Simulation summary

Within HSE06 on r²SCAN+rVV10 geometries, a free-standing (210) film of 3 cation layers cut from antipolar orthorhombic (Pbca) ZrO2 (indexed on a 10.1 × 5.3 × 5.1 Å cell, bare) (remark: not checked against measurements; it may have no barrier to the lower form; only metastable; the k-mesh can miss a band edge) is found to have an ionization energy of the surface with the higher vacuum level of 6.39 eV, an ionization energy of the surface with the lower vacuum level of 6.12 eV, a χ (face with higher E_vac) of 1.86 eV, an EEA on the low-vacuum-level side of the slab of 1.60 eV and a computed band-gap energy (counting any surface states) of 4.53 eV.
a free-standing (001) film of 3 cation layers cut from polar orthorhombic (Pca21) HfO2 (polar axis c, with 2 H2O taken up on each face and 1 × (H⁺ taken off on the positive face and H⁺ added on the negative face) per 26 Å² cell) was studied in HSE06 on r²SCAN+rVV10 geometries (remark: not checked against measurements; sensitive to the arrangement of H; the k-mesh can miss a band edge), where its surface ionization energy at the positive end of the polarization equals 6.80 eV, its ionization potential of the negatively polarized surface equals 6.26 eV, its Eea (positively polarised face) equals 1.21 eV, its Eea (negatively polarised face) equals 0.67 eV and its computed band-gap energy (counting any surface states) equals 5.59 eV.
Within HSE06 on r²SCAN+rVV10 geometries, a freestanding Hf0.5Zr0.5O2 membrane with (100) faces and 6 cation layers, derived from the antipolar orthorhombic Pbca polymorph (hkl for a 10.0 × 5.2 × 5.1 Å cell, Hf/Zr planes alternating, 2 × (O → 2 F) per face per 27 Å²) (remark: this method missed its lab check; the k-mesh can miss a band edge) is found to have an ionisation energy I from bulk Ev (mean of top and bottom faces) of 8.75 eV.